Calculated properties

| Crystal | Space group | Case | Method | Remark | Isotropic hyperfine coupling constant of ¹⁷⁷Hf [MHz] | ¹⁷⁷Hf anisotropic hyperfine parameter b (A∥ = a + 2b) [MHz] |
|---|---|---|---|---|---|---|
| monoclinic HfO$_2$ | - | complex formed by a substitutional sulfur impurity at the oxygen site and a vacancy on the oxygen sublattice, charge -1, spin 1/2, on the O site with 3 Hf at a mean 2.08 Å and the O site with 3 Hf at a mean 2.08 Å, about C1 symmetry, nucleus: Hf with 7 O at 2.05 to 2.24 Å, 3.49 Å from the atom with the most spin | HSE06 | hardly checked against measurements for such a metal; this charge is never the stable one; the orbital term is left out, and may be large; the isotropic part lacks core polarization | 12.3 | -0.35 |
| ZrHfO$_4$ | Pc | complex formed by a substitutional carbon impurity at the oxygen site and a substitutional magnesium impurity at the hafnium site, polar orthorhombic phase, Hf and Zr in alternate (001) planes, charge -1, spin 1/2, on the O site with 2 Hf and 1 Zr at a mean 2.11 Å, about C1 symmetry, nucleus: Hf with 6 O at 2.10 to 2.38 Å and 1 C at 2.21 Å, 2.21 Å from the atom with the most spin | HSE06 | the isotropic part lacks core polarization | 98.3 | 8.13 |